tetragonal TiTaNbC3 (No. 107), neutral V_{C} center (next to 1 Nb, 4 Ta and 1 Ti), 30-atom cell, from the pure elements; DFT (r2SCAN); formation energy: 0.66 eV
hexagonal Pd6AlBBi (No. 174), neutral V_{Pd} center (8-fold site), 27-atom cell, from the pure elements; DFT (r2SCAN); formation energy: 0.89 eV
O3-NaRhO2 (R-3m), neutral H interstitial, 28-atom cell, from the pure elements; DFT (PBEsol); formation energy: 1.47 eV
trigonal Ti2NbMoN4 (No. 164), neutral Mo_{Nb} center, 32-atom cell, from the pure elements; DFT (PBEsol); formation energy: 0.77 eV
tetragonal Hf2TaC3 (No. 139), neutral V_{Ta} center, 30-atom cell, from the pure elements; DFT (PBE); formation energy: 6.45 eV
Sn2Si7C (P1), neutral C-on-Sn antisite (site 1 of 2), 30-atom cell, from the pure elements; RPBE (remark: doubtful: it includes the strain energy of another functional's geometry); formation energy: -0.01 eV
Au3AgIn (P3m1), neutral In vacancy, 30-atom cell, from the pure elements; DFT (PBE); formation energy: 1.38 eV
monoclinic Ge3Si4 (No. 8), neutral Si_{Ge} center (site 3 of 6), 42-atom cell, Si-rich; MACE-MPA-0 (machine-learned potential); formation energy: 0.05 eV
monoclinic Ge3Si3N8 (No. 6), neutral V_{N} center (site 5 of 8), 28-atom cell, from the pure elements; PET-OMat-S (machine-learned potential); formation energy: 4.86 eV
trigonal AuCdSn2 (No. 164), neutral Au_{Sn} center, 36-atom cell, from the pure elements; DFT (PBEsol); formation energy: 0.29 eV
orthorhombic InBAl2Sb4 (No. 25), neutral V_{B} center, 32-atom cell, from the pure elements; revPBE+D3(BJ) (remark: doubtful: it includes the strain energy of another functional's geometry); formation energy: -0.14 eV
monoclinic Bi2Sb2Se3Te3 (No. 8), neutral Te_{Bi} center (next to 3 Se and 3 Te), 30-atom cell, from the pure elements; rev-vdW-DF2 (remark: doubtful: it includes the strain energy of another functional's geometry); formation energy: 1.19 eV
rhombohedral LaYAl2O6 (No. 155), neutral Al_{Y} center, 40-atom cell, from the pure elements; PET-OMat-S (machine-learned potential); formation energy: 4.15 eV
gamma-tungsten trioxide, neutral V_{O} center (site 6 of 6), 32-atom cell, W-rich; TPSS (remark: doubtful: it includes the strain energy of another functional's geometry); formation energy: 1.42 eV
Ti2NbTa2C5 (C2/m), neutral Ti vacancy, 30-atom cell, from the pure elements; DFT (r2SCAN) (remark: doubtful: it includes the strain energy of another functional's geometry); formation energy: 5.86 eV
Pb5S3Se2 (C2/m), neutral S vacancy (site 1 of 2), 30-atom cell, from the pure elements; DFT (PBEsol); formation energy: 2.07 eV
PtPdTe4 (P21/c), neutral Te vacancy (next to 2 Pd, 1 Pt and 1 Te), 24-atom cell, from the pure elements; DFT (r2SCAN) (remark: doubtful); formation energy: 1.40 eV
rhombohedral nickel oxide (NiO) (No. 166), neutral O_{i} center, 28-atom cell, O-rich; DFT (PBEsol); formation energy: 1.53 eV
orthorhombic ScNbB2 (No. 26), neutral V_{Sc} center, 32-atom cell, from the pure elements; DFT (PBEsol) (remark: doubtful: it includes the strain energy of another functional's geometry); formation energy: 5.04 eV
HfSSe (P3m1), neutral Se-on-S antisite, 27-atom cell, from the pure elements; MACE-MPA-0 (machine-learned potential) (remark: doubtful: it includes the strain energy of another functional's geometry); formation energy: 0.38 eV
CsCl-type cesium iodide, neutral Cs_{i} center, 32-atom cell, Cs-rich; SevenNet-l3i5+D3(BJ) (machine-learned potential); formation energy: 0.31 eV
TiWSi4 (F222), neutral W vacancy, 36-atom cell, from the pure elements; DFT (PBE); formation energy: 2.51 eV
triclinic BiSb3Te6 (No. 1), neutral Te_{Sb} center (site 1 of 3), 30-atom cell, from the pure elements; PBE+D3(BJ) (remark: doubtful); formation energy: 0.76 eV
Sn4S5Se3 (R3m), neutral S-on-Se antisite, 24-atom cell, from the pure elements; MACE-MPA-0 (machine-learned potential); formation energy: -0.03 eV
MAX-phase Ti2AlN, neutral V_{Ti} center, 32-atom cell, from the pure elements; DFT (PBEsol); formation energy: 3.86 eV
M'-yttrium tantalate, neutral H_{i} center, 24-atom cell, from the pure elements; PET-OMat-S (machine-learned potential); formation energy: 1.39 eV
B82-Zr2Al (No. 194), neutral V_{Al} center, 36-atom cell, Zr-rich; DFT (PBEsol); formation energy: 1.97 eV
TaMoCN (P-6m2), neutral Mo-on-Ta antisite (next to 6 N), 32-atom cell, from the pure elements; PET-MAD-S 1.6 (machine-learned potential); formation energy: 1.27 eV
triclinic Bi4S3Te3 (No. 2), neutral V_{Bi} center (site 1 of 2), 30-atom cell, from the pure elements; PBE+D3(BJ); formation energy: 2.39 eV
InGaPSb (P3m1), neutral P vacancy, 36-atom cell, from the pure elements; DFT (PBE); formation energy: 0.48 eV
monoclinic Mo3ReS6Se2 (No. 8), neutral V_{Mo} center (site 2 of 3), 24-atom cell, from the pure elements; DFT (PBE) (remark: doubtful: it includes the strain energy of another functional's geometry); formation energy: 5.34 eV
trigonal TaSi4C5 (No. 156), neutral C_{Si} center (site 3 of 4), 40-atom cell, from the pure elements; DFT (LDA) (remark: doubtful: it includes the strain energy of another functional's geometry); formation energy: 4.07 eV